Simulation summary

WC run on Ag2HgGeSSe3 (010) surface (space group No. 8), 12.4 Å thick film finished: conduction band minimum below the vacuum level = 4.90 eV